Simulation summary

amorphous 75SiO₂-25ZrO₂ (mol%); r2SCAN with HSE06's shift (remark: a learned potential made the glass); computed optical band gap Eg from the Tauc plot: 5.93 eV; n at 633 nm: 1.601
amorphous Ge24Sb15Se40Te21; r2SCAN with HSE06's shift (remark: a learned potential made the glass; this method failed a lab check: Tauc gap, between like materials); computed optical band gap Eg from the Tauc plot: 1.03 eV
amorphous 35.2Al₂O₃-24.8Ta₂O₅-40HfO₂ (mol%); r2SCAN+rVV10 (remark: a learned potential made the glass); material density: 6.682 g/cm³; Young's modulus of elasticity: 135 GPa; average cation coordination number: 5.44; average distance between bonded atoms: 1.954 Å; formation energy per atom (E_form): -3.27 eV per atom
amorphous Si82Ge12Al6 oxide; r2SCAN with HSE06's shift (remark: a learned potential made the glass); computed optical band gap Eg from the Tauc plot: 6.68 eV; n at 633 nm: 1.482
a-As₃₃Sb₂₁Ga₁₆Se₃₀; r2SCAN+rVV10 (remark: a learned potential made the glass); material density: 5.191 g/cm³; Young's modulus of elasticity: 33.4 GPa; average coordination number Z: 3.07; average distance between bonded atoms: 2.558 Å; formation energy per atom (E_form): -0.175 eV per atom
amorphous Si62Al23B9La6 oxide; r2SCAN+rVV10 (remark: a learned potential made the glass); material density: 2.633 g/cm³; Young's modulus of elasticity: 67.2 GPa; average cation coordination number: 4.12; average distance between bonded atoms: 1.736 Å; formation energy per atom (E_form): -3.02 eV per atom
a-Ge₂₁Si₂₁Se₃₁Te₂₇; r2SCAN with HSE06's shift (remark: a learned potential made the glass; this method failed a lab check: Tauc gap, between like materials); computed optical band gap Eg from the Tauc plot: 1.21 eV
amorphous 79.5SnO₂-15.1Al₂O₃-5.4In₂O₃ (mol%); r2SCAN+rVV10 (remark: a learned potential made the glass); material density: 5.970 g/cm³; Young's modulus of elasticity: 133 GPa; average cation coordination number: 5.58; average distance between bonded atoms: 2.026 Å; formation energy per atom (E_form): -2.06 eV per atom
amorphous 45.6SnO₂-43.3ZnO-11.1Ga₂O₃ (mol%); r2SCAN with HSE06's shift (remark: a learned potential made the glass); n at 633 nm: 2.032
amorphous 35.5ZrO₂-32.3TiO₂-24.7HfO₂-7.5Al₂O₃ (mol%); r2SCAN with HSE06's shift (remark: a learned potential made the glass); computed optical band gap Eg from the Tauc plot: 4.38 eV; n at 633 nm: 2.164
a-SiO₀.₈₉₈N₀.₇₃₅; r2SCAN+rVV10 (remark: a learned potential made the glass); material density: 2.636 g/cm³; Young's modulus of elasticity: 146 GPa; average cation coordination number: 3.99; average distance between bonded atoms: 1.689 Å; formation energy per atom (E_form): -1.97 eV per atom
a-Si₅₂H₄₈ (1.769 g/cc); r2SCAN with HSE06's shift (remark: a learned potential made the glass; this method failed a lab check: refractive index); n at 633 nm: 2.872
amorphous 95SiO₂-5GeO₂ (mol%); r2SCAN+rVV10 (remark: a learned potential made the glass); material density: 2.236 g/cm³; Young's modulus of elasticity: 64.8 GPa; average cation coordination number: 4.00; average distance between bonded atoms: 1.627 Å; formation energy per atom (E_form): -2.91 eV per atom
a-Ge₄₆Ga₁₅Te₃₉; r2SCAN meta-GGA (remark: a learned potential made the glass); static relative permittivity: 20.7
a-C₄₅Si₃₉H₁₆ (2.368 g/cc); r2SCAN+rVV10 (remark: a learned potential made the glass); Young's modulus of elasticity: 195 GPa; average distance between bonded atoms: 1.907 Å; formation energy per atom (E_form): 0.143 eV per atom; pressure: -7.6 GPa
amorphous Zn61Ga32Ge7 oxide; r2SCAN+rVV10 (remark: a learned potential made the glass); material density: 5.247 g/cm³; Young's modulus of elasticity: 90.3 GPa; average cation coordination number: 4.21; average distance between bonded atoms: 1.932 Å; formation energy per atom (E_form): -1.73 eV per atom